First-principles data

According to r²SCAN, interstitial H in HfZrO4 in Cmmm (remark: this charge state isn't settled) has a Q_Bader(H), q = -5 of -0.63 e. At the HSE06 on r2SCAN geometries level, an In atom (neighbours O at 2.08, 2.18, 2.19, 2.21 and 2.27 Å; H at 1.91 Å; nearest metal Ga at 3.11 Å; 1.91 Å from the defect) at an O vacancy holding two H (charge 0; as two H on metals; the missing O was bonded to 4 In; nearest metals In at 2.2 Å, In at 2.2 Å, In at 2.3 Å, In at 2.4 Å and Ga at 3.7 Å) in In-Ga-O in the amorphous phase (In:Ga at. ratio 2:1) (remark: such values missed their lab check, which had only other elements; a learned potential made the glass) shows an indium-115 quadrupolar coupling C_Q of 147 MHz and an electric-field-gradient (EFG) asymmetry η of 0.18. According to r2SCAN-D4/SMD//B3LYP-D4, the aqueous cleavage of the Si-O bond of Si(C(CH3)3)(CH3)2-OSiH3 (a cluster model of a silylated oxide or low-k film) by water (helped by H3PO4) (3 further explicit waters, etchant at 1 mol/L, direct path with no adduct) (remark: this method missed its lab check; the change with temperature is unreliable) has a per-bond log10 TST rate (rate in s⁻¹) for 1 M etchant at T = 80 °C of -7.1 and a per-bond log10 TST rate (rate in s⁻¹) for 1 M etchant at T = 160 °C of -5.3. According to HSE, C on O's site near the interface of amorphous Al2O3 on β-Ga2O3(-201) (0.8 Å into the β-Ga2O3 from interface 1) (remark: one site in one model; a metastable level; the defect moves or rebonds away from this site; includes a wider rearrangement of the stack; this method missed its lab check) has a (+6/+5) trap energy level above the β-Ga2O3 valence band (ET − EV) of 3.29 eV. At the r2SCAN ΔSCF on r2SCAN+rVV10 geometries level, a Si atom (bonded to 3 H and Si; 2.1 Å above the adsorbate-free surface's top heavy atom) of intact adsorbed Si2H6 on fluorinated (001) surface of monoclinic HfO2 with a bridging F coverage of 7.6 nm⁻² (coverage 0.95 per nm²) (remark: its lab check passed, but had no case like this; one of several forms of this termination; the surface is metastable, as it has a lower form) shows a binding energy Eb of the silicon 2p3/2 level with respect to the vacuum level of the surface without adsorbates (calibrated to one measured line) of 106.28 eV. According to r2SCAN+rVV10//rev-vdW-DF2, the adsorbate cyclo[CH2CH2CH2CHCH] on a HfN(100) slab with Hf and N both in the terminating layer (remark: the same calculation in rev-vdW-DF2 missed its lab check) has an E_ads (negative if bound) of -1.61 eV and an E_form using CH4 gas and H2 gas as references of 3.82 eV. According to transition-state theory on PBEsol with r2SCAN+rVV10's prefactor, Fe/Cu(110) (single adatom) (remark: the same calculation in r2SCAN+rVV10 missed its lab check on barriers; the adatom is metastable, as it's lower once it enters or rearranges the surface; the prefactor is assumed, and may be tenfold off) has a surface exchange rate per path for the adatom at 25 °C of 3.3e+06 s⁻¹, a surface exchange rate per path for the adatom at 100 °C of 5.2e+07 s⁻¹, a surface exchange rate per path for the adatom at 250 °C of 1.2e+09 s⁻¹ and a surface exchange rate per path for the adatom at 400 °C of 6.9e+09 s⁻¹. According to ωB97M-V/C-PCM//B3LYP-D4, Si–O bond cleavage in the gallium silicate cluster model SiF3–OGa(OH)2(H2O) by F⁻ in aqueous solution (3 further explicit waters, etchant at 1 mol/L, an alternative to the lowest path found, associative path) (remark: this method missed its lab check; the metal has fewer neighbors than in many solids, so may react far more easily than its film; the metal may hold too few waters; forms with a further bridge, which can be much lower, were left out) has an effective activation Gibbs energy at 25 °C (maximum rise above the lowest preceding minimum, reactants included) of 43.0 kJ/mol. According to DD-r2SCAN, phosphorus on the nitrogen site adjacent to a vacant nitrogen site in GaN (net spin 1 μB at charge +2 and 0 μB at charge +1) (remark: one charge is never the lowest (negative U); such barriers missed their lab check, and real ones can be far lower) has a classical thermal barrier for electron capture from the 1D configuration-coordinate model, starting charge state +2 of 1.34 eV, a Marcus barrier for electron capture in charge state +2 of 1.53 eV, a hole capture barrier Eb (classical, CCD, initial charge state q = +1) of 0.00 eV and a hole capture barrier from Marcus theory (initial charge state +1) of 0.01 eV. At the r²SCAN level, (Sc, F)-codoped Hf0.5Zr0.5O2 in the antipolar Pbca structure (3.12% cation and 1.56% anion substitution, respectively) (stress-free, one quasi-random Zr16Hf15ScO63F cell) (remark: not checked against measurements) shows a ΔE relative to the polar Pca2_1 phase of -11.8 meV per formula unit. According to ωB97X-D3(BJ), gaseous YH(OiPr)2⁻ (doublet, anion of: hydridodiisopropoxoyttrium) has an Y partial atomic charge (Hirshfeld) of 0.12 e, a Hirshfeld charge of the lone H atom attached to the central Y atom of -0.31 e, a Hirshfeld charge on each isopropoxo ligand of -0.40 e, a Hirshfeld spin population on the Y atom of 0.92, a Hirshfeld spin population ρ_spin of the single-atom H substituent on the central Y of 0.02 and a Hirshfeld spin population on each isopropoxo ligand of 0.02. According to HSE06 ΔSCF on r2SCAN+rVV10 geometries, a C atom (in C4H10Al; bonded to 2 H, C and Al; one of 2 alike) of reacted AlEt3 (split into C4H11AlO (with OH from the slab, with no bond to the surface) and C2H5 (on Si)) on dimer-reconstructed Si0.5Ge0.5(100) bearing OH on Si and H on Ge in all dimers, in an alternating left-right pattern along the row (coverage 0.82 per nm²) (remark: its lab check passed, but had no case like this; one random arrangement of the alloy; other products may be lower) has a binding energy Eb of the carbon 1s level with respect to the vacuum level of the surface without adsorbates (calibrated to one measured line) of 288.63 eV. According to RPBE on rescaled rev-vdW-DF2 geometries, substitutional Ir on a top-layer Si site of the Si/Ti-terminated C54 TiSi2(131) surface (axes a < b < c) (remark: the same calculation in rev-vdW-DF2 missed its lab check on pure metals; metastable, as a structure with a displaced host atom lies lower) has a substitution energy of Ir for Si relative to bulk Ir and bulk Si of 0.45 eV and an energy change on moving the impurity to this site from an equivalent site 4.6 Å below the surface of -0.46 eV. According to ωB97M-V/C-PCM//B3LYP-D4, the cleavage of the Hf–O bond by aqueous OH⁻ in the Hf(OH)3-OHf(OH)3 cluster model of HfO2 (4 further explicit waters, etchant at 1 mol/L, hydrolysis) (remark: this method missed its lab check; the change with temperature is unreliable; the metal has fewer neighbors than in many solids, so may react far more easily than its film; the metal may hold too few waters; ωB97M-V's barriers on metals are below measured ones; forms with a further bridge, which can be much lower, were left out) has a per-bond log10 TST rate (rate in s⁻¹) for 1 M etchant at T = 80 °C of 4.8. According to RPBE, a single W adatom on a (1×1) Ag bilayer on W(110) (remark: the same calculation in r2SCAN+rVV10 missed its lab check on metal adatoms; a lower site may have been missed; the adatom is metastable, as it's lower once it enters or rearranges the surface; the added element's arrangement is assumed) has an adatom binding energy relative to the free atom (negative = bound) of -2.138 eV. At the HISS level, N-decorated O vacancy near the interface of amorphous SiO2 on amorphous InGaZnO4 (interface model 2) (2.3 Å into the amorphous InGaZnO4 from interface 1) (remark: one site in one model; shallow levels aren't counted; the defect moves or rebonds away from this site; includes a wider rearrangement of the stack; a more oxidized form may be more stable) shows a stable charge state at the VBM of amorphous InGaZnO4 of 5 e. According to r2SCAN+rVV10, a surface Ta atom (bonded to 5 N and H; 0.7 Å below the adsorbate-free surface's top heavy atom) beside intact adsorbed Sn(NMe2)4 on distorted cubic TaN(100) without adsorbates (coverage 0.65 per nm²) (remark: the thin slab distorts; the surface is metastable, as it has a lower form; at best metastable, as a reacted form is lower) has a minimum bond distance r_min(Ta–N) of 2.16 Å, a largest bonded Ta–N distance of 2.35 Å and a d(Ta–H) of 2.25 Å. According to r2SCAN ΔSCF on HSE06 geometries, a C atom (bonded to 3 Si at 1.83 to 1.85 Å and 1 Al at 1.91 Å; bonded to the added Al; 4.0 Å into the 4H-SiC from the interface at the Si face (0001) of 4H-SiC) at Al on Si's site with added H (charge 0; 1.5 Å into the 4H-SiC from the interface at the Si face (0001) of 4H-SiC) in a stack of nitrided SiO2 on the (0001) and (000-1) faces of 4H-SiC (remark: atoms' shifts narrowly missed their lab check; one small model of the interface) has a C 1s BE shift vs. the same atom without the defect of -0.50 eV. At the RPBE level, Si substituting for Cu at the coincidence interface of Al-terminated θ-CuAl2(001) with Ti(0001) (one solute atom per 1.08 nm², matched at 3:15 surface cells, rotated by 15°, Ti strained by 0.1% and -3.6%) (remark: the same calculation in r2SCAN missed its lab check; an idealized interface, with no sites tried inside the Ti; the partner has distorted; the interface was relaxed in a higher electronic state; the conductor would break within itself first; the fracture surfaces are metastable) shows a Rice-Wang embrittlement energy per solute atom, signed negative for embrittlers and positive for cohesion enhancers, solute ending up on the CuAl2 fracture surface of 1.08 eV. At the GGA-PBEsol level, perovskite SrHfO3 with 1 La and 1 Na both substituting for Sr per 8 formula units (lowest arrangement found, stress-free, space group Pm) (remark: not checked against measurements) shows a computed bandgap of 4.26 eV. At the r²SCAN level, chromium on the titanium site in NTi2 in P4_2/mnm (rich limits set by the pure elements or spontaneous vacancies, ignoring other compounds) (remark: not checked against measurements) shows a Cr impurity formation energy in the Ti-rich limit, referenced to bulk Cr of 1.73 eV and a Cr impurity formation energy in the N-rich limit, referenced to bulk Cr of -0.48 eV. At the ωB97X-D3(BJ) level, the reactant complex of the gas-phase ligand exchange Ir(EtCp)(cod) + AlCl3 → Ir(cod)Cl + Al(EtCp)Cl2 (singlet; cod: 1,5-cyclooctadiene) shows an Ir-C internuclear distance for the bond broken in going from reactants to products of 2.17 Å, an Ir-C Mayer bond order (bond broken by the reaction) of 2.06, an Al-Cl internuclear distance for the bond broken in going from reactants to products of 2.13 Å, an Al-Cl Mayer bond order (bond broken by the reaction) of 1.11, a r(Ir–Cl) for the bond made in the reaction of 4.26 Å and a bond order (Mayer) of the Ir–Cl bond formed on going from reactants to products of 0.00. According to r2SCAN on HSE06 geometries, zirconium on the aluminum site adjacent to zirconium on the aluminum site in AlN (charge +1, spin 1/2, about Cs symmetry, nucleus: Al with 4 N at 1.86 to 1.91 Å, 3.11 Å from the atom with the most spin) (remark: the isotropic part lacks core polarization) has a ²⁷Al isotropic hyperfine coupling constant of -4.85 MHz and a b(²⁷Al) = (A∥ − A_iso)/2 of 3.04 MHz. At the r2SCAN+rVV10 level, the band of the C-C stretch of CH3 bonded to C (the lower in wavenumber of 2 such; 2 modes per cell) at the reacting site after the step O-H* + SiMe3(NEt2) → O-SiMe2(NEt2)* + CH4 on a-SiO2 terminated by OH at an areal density of 4.1 nm⁻² (1.5 nm² cell) (remark: such values missed their lab check in r2SCAN+rVV10; one small patch, and a learned potential made the glass; the product may have lower forms) shows a position of the band's lowest-lying mode in the harmonic approximation of 890 cm-1 and a maximum harmonic wavenumber among the band's modes of 908 cm-1.